According to r2SCAN meta-GGA, LaSc2NiRh2Sn3 (Amm2) has a quadrupole coupling size (Sc) of 11.4 MHz, a highest NQR line (Sc) of 2.45 MHz, a field gradient Vzz (Ni) of 4.55 ×10²¹ V/m², a field gradient's asymmetry (Ni) of 0.14, a quadrupole coupling size (Ni) of 17.8 MHz and a highest NQR line (Ni) of 8.94 MHz.
According to r2SCAN meta-GGA, BaPdPtAu3 (P-6m2) has a volume of 20.9 Å³/atom.
According to r2SCAN meta-GGA, Zr3NiAl2C (Fd-3m) has a unscreened plasma energy of free electrons of 1.34 eV, a lowest plasmon of 17.38 eV, a plasmonic quality −ε1/ε2 at 633 nm of 0.11, a sunlight absorbed by an opaque piece of 45 %, a daylight through a 10 nm film of 25 % and a mean interband ε2 from 800 to 2500 nm of 38.
At the r2SCAN meta-GGA level, La3Ni3Sn (P63/m) shows a nearest neighbours (Ni–Ni) of 2.43 Å, a nearest neighbours (La–Ni) of 2.85 Å and a nearest neighbours (La–Sn) of 3.49 Å.
At the r²SCAN+U level, MnPuF6 (Fm-3m) shows a nearest neighbours (Mn–F) of 2.07 Å and a nearest neighbours (Pu–F) of 2.16 Å.
At the r²SCAN+U shifted to the HSE06 gap level, PbMnNpO5 (P-1) shows a refractive index at long wavelengths of 2.25, an electronic permittivity of 5.08, a refractive index at 589 nm of 2.40, a birefringence at long wavelengths of 0.192, a birefringence at 589 nm of 0.220 and an onset of direct absorption at 1 per μm of 2.66 eV.
At the r²SCAN+U level, pyrochlore Tl2Mn2O7 shows a shear modulus of 89.3 GPa, a Young's modulus of 233 GPa, a Poisson ratio of 0.30, a density of 8.58 g/cm³, a hydrostatic bulk modulus of 196 GPa and a universal anisotropy index of 0.03.
At the r2SCAN meta-GGA level, MoCoB3 (Cmcm) shows a colour CIELAB (L*) of 82, a colour CIELAB (a*) of -2, a colour CIELAB (b*) of 5 and a colour CIELAB (C*) of 5.